First-principles data

PBEsol gives cubic BaTeF₆ (#225) a static dielectric constant of 7.2.